At the r2SCAN+rVV10 level, the reaction B-C + HF → B-F + H-C of one molecule with one B-C bond in a-SiBCN containing 8 at.% H (Si28B24N54C8H10 cell) (at one 1.59 Å bond picked for a low transition state, with the attacked B bonded to 2 N and 1 C, and the leaving C to 3 B and 1 Si at angles of 99°, 116° and 126° to the bond, in the product) (remark: the glass is a bond-switching model) shows a Bader atomic charge Q of the attacked boron centre of 2.35 e, a q_Bader(leaving C) of -2.04 e, a Bader charge on the F atom of the molecule of -0.87 e and a Bader charge of the transferred hydrogen of 0.00 e.

At the r2SCAN+rVV10 level, the reaction B-O + NH3 → B-NH2 + H-O of one molecule with one B-O bond in borosilicate glass (BSG) with 4 B atoms per 15 Si atoms (Si30B8O72 cell) (transition state of attack on B bonded to 3 O at one representative 1.36 Å bond, leaving O bonded to 1 B and 1 Si, 125° bond angle at that O) (remark: the glass is a bond-switching model) shows a Bader atomic charge Q of the attacked boron centre of 2.39 e, a q_Bader(leaving O) of -1.50 e, a Bader charge on the N atom of the molecule of -1.53 e and a Bader charge of the transferred hydrogen of 0.61 e.

At the r2SCAN+rVV10 level, the reaction B-O + NH3 → B-NH2 + H-O of one molecule with one B-O bond in BPSG (Si28B6P4O75 model, Si:B:P = 14:3:2) (at one 1.38 Å bond picked for a low transition state, with the attacked B bonded to 3 O, and the leaving O to 1 B and 1 P at an angle of 140° to the bond, in the product) (remark: the glass is a bond-switching model; other bonds change too) shows a Bader atomic charge Q of the attacked boron centre of 2.38 e, a q_Bader(leaving O) of -1.46 e, a Bader charge on the N atom of the molecule of -1.65 e and a Bader charge of the transferred hydrogen of 0.71 e.